{"formula": "a Si vacancy near the interface of SiO2 on Si0.75Ge0.25(110) strained to Si", "case": "0.8 Å into the Si0.75Ge0.25 from interface 2, at a site bonded to 1 O + 3 Si", "xc": "HSE06 hybrid DFT", "remark": "one site in one model; one charge is only metastable; includes a wider rearrangement of the stack; its rebonding leaves an atom further out short of a bond; not converged with the cell's size; this method missed its lab check", "E(+2/0) − EV, with EV of amorphous SiO₂ [eV]": 3.19, "(+2/0) charge transition level below the CBM of amorphous SiO₂ [eV]": 4.28, "Et − Ev (+1/0), Si₀.₇₅Ge₀.₂₅ [eV]": -0.94, "trap level (+1/0) below EC of Si₀.₇₅Ge₀.₂₅ [eV]": 1.84, "E(+1/0) − EV, with EV of amorphous SiO₂ [eV]": 2.93, "(+1/0) charge transition level below the CBM of amorphous SiO₂ [eV]": 4.55}
{"formula": "N_O point defect close to the interface of amorphous SiO₂ on amorphous InGaZnO₄", "case": "2-coordinated site (all Si) in amorphous SiO₂, 5.5 Å away from interface 1", "xc": "HSE06 hybrid DFT", "remark": "one site in one model; a metastable level; includes a wider rearrangement of the stack; not converged with the cell's size; an unsure charge correction; this method missed its lab check", "E(+4/+3) − EV, with EV of amorphous SiO₂ [eV]": 0.99, "(+4/+3) charge transition level below the CBM of amorphous SiO₂ [eV]": 6.48}
{"formula": "interstitial-type O defect near the interface of an orthorhombic HfO₂(100) layer on non-crystalline SiO₂", "case": "5.6 Å into the orthorhombic HfO2 from interface 2, bonded to 3 Hf + 1 O at charge 0, bonded to 3 Hf at charge -2", "xc": "HSE06 hybrid DFT", "remark": "one site in one model; a metastable level; this method missed its lab check", "E(-1/-2) − EV, with EV of amorphous SiO₂ [eV]": 2.22, "(-1/-2) charge transition level below the CBM of amorphous SiO₂ [eV]": 5.25}
{"formula": "C vacancy near the interface of nitridated SiO₂ with the polar faces of 4H-SiC", "case": "3.8 Å into the 4H-SiC from interface 1, the Si face, (0001), of 4H-SiC against nitrided SiO2, at a site bonded to 4 Si", "xc": "HSE06 hybrid DFT", "remark": "one site in one model; a metastable level; this method missed its lab check", "E(-1/-2) − EV, with EV of amorphous SiO₂ [eV]": 5.01, "(-1/-2) charge transition level below the CBM of amorphous SiO₂ [eV]": 2.46}
{"formula": "interstitial-type O defect near the interface of an orthorhombic Hf₀.₅Zr₀.₅O₂(100) layer on non-crystalline SiO₂", "case": "d = 1.0 Å from interface 2 into a-SiO₂, bonding: 1 O (q = +2), 1 Hf + 1 Si (q = -2)", "xc": "HSE06 hybrid DFT", "remark": "one site in one model; a metastable level; includes a wider rearrangement of the stack; the defect moves or rebonds away from this site; its depth differs with its charge; this method missed its lab check", "E(0/-1) − EV, with EV of amorphous SiO₂ [eV]": 3.09, "(0/-1) charge transition level below the CBM of amorphous SiO₂ [eV]": 4.38, "(-1/-2) charge transition level above the VBM of orthorhombic Hf₀.₅Zr₀.₅O₂ [eV]": 1.52, "ε(-1/-2) below the CBM of orthorhombic Hf₀.₅Zr₀.₅O₂ [eV]": 4.04, "E(-1/-2) − EV, with EV of amorphous SiO₂ [eV]": 2.00, "(-1/-2) charge transition level below the CBM of amorphous SiO₂ [eV]": 5.47}